Computed values

Task: estimate the r2SCAN on HSE06 geometries result for the Ge–H complex (Ge(Si)–H(i)) in alpha-quartz silicon(IV) oxide (charge 0, spin 1/2, about C1 symmetry, nucleus: O with 1 Si at 1.62 Å and 1 Ge at 1.76 Å, 1.76 Å from the atom with the most spin) (remark: this charge is never the stable one).
Answer: nuclear quadrupole coupling constant of ¹⁷O -5.34 MHz and local spin population from Voronoi analysis 0.122 electrons

Q: What does r2SCAN on HSE06 geometries give for the Si–O complex (Si(Hf)–O(i)) in monoclinic hafnium dioxide (charge -1, spin 1/2, about C1 symmetry, nucleus: O with 1 O at 1.98 Å and 3 Hf at 2.14 to 2.16 Å, with the most spin) (remark: this charge is never the stable one)?
A: The nuclear quadrupole coupling constant of ¹⁷O is -5.57 MHz and the local spin population from Voronoi analysis is 0.444 electrons.

Task: estimate the DD-PBE0 on HSE06 geometries result for an Al vacancy (V(Al)) in alpha-aluminium oxide (R-3c, no. 167) (charge -1, spin 1, about C1 symmetry, nucleus: O with 3 Al at 1.77 to 1.84 Å, 3.12 Å from the atom with the most spin) (remark: the sign means little, as η is near 1).
Answer: nuclear quadrupole coupling constant of ¹⁷O -2.03 MHz